Relaxed structures from a DFT study of the reaction BH3(g) → BH2* + H* (dissociative adsorption) at two bonded surface atoms (bare C and bare C) on otherwise H-covered diamond(110)

They can include metastable forms and reference structures, such as a clean host or a free molecule. Learned potentials proposed many of the starting structures, and made any amorphous part.

A slab (BC96H49), relaxed in r2SCAN+rVV10 with the first 48 atoms held:
146
Lattice="10.0618 0 0 0 10.6722 0 0 0 20" pbc="T T F"
H 0 0.266 6
H 2.515 0.266 6
H 5.031 0.266 6
H 7.546 0.266 6
H 1.258 2.402 6
H 3.773 2.402 6
H 6.289 2.402 6
H 8.804 2.402 6
H 0 3.823 6
H 2.515 3.823 6
H 5.031 3.823 6
H 7.546 3.823 6
H 1.258 5.96 6
H 3.773 5.96 6
H 6.289 5.96 6
H 8.804 5.96 6
H 0 7.381 6
H 2.515 7.381 6
H 5.031 7.381 6
H 7.546 7.381 6
H 1.258 9.517 6
H 3.773 9.517 6
H 6.289 9.517 6
H 8.804 9.517 6
C 0 0.889 6.882
C 2.515 0.889 6.882
C 5.031 0.889 6.882
C 7.546 0.889 6.882
C 1.258 1.779 6.882
C 3.773 1.779 6.882
C 6.289 1.779 6.882
C 8.804 1.779 6.882
C 0 4.447 6.882
C 2.515 4.447 6.882
C 5.031 4.447 6.882
C 7.546 4.447 6.882
C 1.258 5.336 6.882
C 3.773 5.336 6.882
C 6.289 5.336 6.882
C 8.804 5.336 6.882
C 0 8.004 6.882
C 2.515 8.004 6.882
C 5.031 8.004 6.882
C 7.546 8.004 6.882
C 1.258 8.893 6.882
C 3.773 8.893 6.882
C 6.289 8.893 6.882
C 8.804 8.893 6.882
C 0.001 0 8.128
C 2.52 0.001 8.127
C 1.259 2.668 8.125
C 3.771 2.667 8.142
C 6.29 2.666 8.122
C 8.805 2.669 8.126
C 5.029 3.533 8.105
C 0 3.557 8.125
C 2.513 3.558 8.126
C 7.548 3.557 8.124
C 1.255 6.229 8.124
C 3.772 6.23 8.121
C 6.289 6.229 8.122
C 8.804 6.228 8.125
C -0.001 7.116 8.125
C 2.514 7.115 8.126
C 5.03 7.115 8.125
C 7.547 7.114 8.126
C 1.259 9.785 8.13
C 3.773 9.783 8.127
C 6.289 9.782 8.127
C 8.805 9.784 8.128
C 5.03 10.667 8.121
C 7.545 10.67 8.125
C 0.003 0.894 9.39
C 2.517 0.894 9.404
C 5.031 0.885 9.39
C 7.549 0.893 9.392
C 1.261 1.78 9.389
C 3.783 1.756 9.407
C 6.285 1.762 9.363
C 8.805 1.778 9.388
C 2.511 4.455 9.378
C 5.026 4.481 9.396
C 7.546 4.452 9.383
C 10.06 4.45 9.386
C 1.254 5.338 9.383
C 3.763 5.341 9.377
C 6.294 5.339 9.381
C 8.805 5.336 9.385
C 0 8.009 9.389
C 2.517 8.004 9.391
C 5.03 8.005 9.388
C 7.545 8.004 9.391
C 1.259 8.892 9.393
C 3.772 8.888 9.391
C 6.29 8.887 9.389
C 8.803 8.891 9.392
C 5.009 3.434 10.413
C 1.264 2.692 10.613
C 6.269 2.717 10.626
C 8.799 2.688 10.618
C 0 3.541 10.617
C 2.511 3.569 10.609
C 7.543 3.552 10.614
C 1.255 6.243 10.619
C 3.775 6.232 10.618
C 6.283 6.235 10.619
C 8.804 6.242 10.62
C -0.001 7.098 10.619
C 2.517 7.089 10.625
C 5.029 7.09 10.62
C 7.543 7.089 10.626
C 1.261 9.803 10.625
C 3.775 9.8 10.618
C 6.288 9.798 10.617
C 8.804 9.805 10.623
C 5.035 10.648 10.615
C 0.002 10.658 10.623
C 2.519 10.658 10.63
C 7.543 10.656 10.622
C 3.791 2.752 10.749
H 0.007 0.584 11.537
H 2.543 0.594 11.535
H 5.016 0.583 11.515
H 7.533 0.582 11.537
H 1.287 2.106 11.53
H 6.197 2.123 11.532
H 8.797 2.095 11.535
H 0.004 4.133 11.534
H 7.548 4.143 11.53
H 2.465 4.172 11.516
H 1.25 5.644 11.531
H 3.801 5.596 11.513
H 6.253 5.605 11.518
H 8.811 5.643 11.533
H 2.521 7.685 11.54
H 5.028 7.683 11.536
H 7.54 7.686 11.54
H 10.061 7.693 11.534
H 1.259 9.208 11.541
H 3.78 9.211 11.538
H 6.288 9.206 11.535
H 8.802 9.21 11.539
B 3.906 2.458 12.445
H 4.744 1.669 12.824
H 2.806 2.17 12.876
H 4.211 3.572 12.874
